[optB88-vdW] tetragonal MgIr₂Ga₂ (P4/mbm): density of states within about 0.2 eV of the Fermi level = 0.251 states/eV per atom
[r2SCAN+rVV10] tetragonal YCoC (P4₂/mmc): density of states within about 0.2 eV of the Fermi level = 0.451 states/eV per atom, spin polarisation near the Fermi level = -21.80 %, largest spin moment on one atom = 1.224 μB
[r2SCAN+SOC] orthorhombic Rh₂Pd₃Pt₃ (C222): density of states within about 0.2 eV of the Fermi level = 1.709 states/eV per atom
[PBEsol] trigonal PtCoCu₂Al₆ (P3m1): density of states within about 0.2 eV of the Fermi level = 0.237 states/eV per atom
[SCAN] PdCu6Ge (P-6m2): density of states within about 0.2 eV of the Fermi level = 0.292 states/eV per atom
[WC] cubic HfZrNiCo (F4̄3m): density of states within about 0.2 eV of the Fermi level = 1.020 states/eV per atom, mean Fermi velocity = 3.602 10⁵ m/s
[N12] monoclinic CoSi (C2/m): density of states within about 0.2 eV of the Fermi level = 0.492 states/eV per atom
[PBEsol] tetragonal TaMnPd₂ (I4/mmm) (remark: not the ground state): density of states within about 0.2 eV of the Fermi level = 0.649 states/eV per atom, mean Fermi velocity = 4.331 10⁵ m/s, spin polarisation near the Fermi level = -44.26 %, largest spin moment on one atom = 2.766 μB, magnetocrystalline anisotropy per volume (positive for an easy axis) = -10.69 MJ/m³, orbital moment of the most magnetic element = -0.002 μB